Calculated properties

crystal & space group & case & method & remark & result \\
\hline
Au2CaBaAs2 (11-20) surface & P-3m1 & film 6.7 angstroms in thickness & MACE-MPA-0 (machine-learned potential) & - & surface energy 0.68 J/m2 \\
NiCo2Ru (11-20) surface & P-6m2 & film 7.7 angstroms in thickness & PBEsol & - & surface energy 2.96 J/m2 \\
Ag3ZnCu2Y6 & I4mm & - & PBEsol & - & density of states within about 0.4 eV of the Fermi level 0.827 states/eV per atom; shear modulus (Hill average) 33.23 GPa; Young's modulus (Hill average) 86.87 GPa; highest zone-centre vibration of the computed cell 159.9 cm⁻¹; Poisson's ratio (Hill average) 0.307; longitudinal speed of sound in a polycrystal 4.236 km/s \\
CoLaBC (001) surface & P4/nmm & film 7.7 angstroms in thickness & HISS & doubtful: the cells may be in different spin or electronic states, so their differences needn't come from the stated change & density of states within about 0.2 eV of the Fermi level 0.097 states/eV per atom; spin polarisation near the Fermi level -10.52 %; largest spin moment on one atom 1.425 μB \\
MoGe2O6 (001) surface & C2/c & film 5.3 angstroms in thickness & PBEsol & - & largest spin moment on one atom 0.000 μB \\
antifluorite Li2S & Fm-3m & (110) surface, 4.0 Å film & PBEsol & - & mean distance to the nearest neighbour 2.362 Å; distance between the film's outermost nuclei 1.794 Å; shortest distance between two atoms 2.362 Å \\
InSn2Te3 & P-3m1 & (11-20) surface, 4.4 Å film & HSE06 & doubtful: it includes the strain energy of another functional's geometry & surface energy 0.15 J/m2 \\
Ti6Ta2Si5Ge3 & Pm & Mo incorporated on the Ta sublattice (next to 3 Ge, 5 Si, 2 Ta and 2 Ti), on 1 of 4 sublattice sites & vdW-DF-cx & doubtful: it includes the strain energy of another functional's geometry & substitution energy 0.37 eV \\
Ca3Cu4 & R-3 & neutral C interstitial, 28-atom cell, Cu-rich & rev-vdW-DF2 & doubtful: it includes the strain energy of another functional's geometry & defect formation energy 1.69 eV \\
CaK3HP2O8 & C2/m & neutral He interstitial, 30 atoms/cell & HSE06 & - & largest shift of a host atom 0.690 Å \\
PdCs2H4 (100) surface & P42/mnm & film 9.2 angstroms in thickness & MACE-MPA-0 (machine-learned potential) & - & surface energy 0.27 J/m2 \\
GaInCuAgSe4 & I-4 & Cd incorporated on the Cu sublattice, on 1 of 4 sublattice sites & HSE06 & - & computed widest gap near the Fermi level 0.861 eV; computed gap between filled and empty levels 0.000 eV \\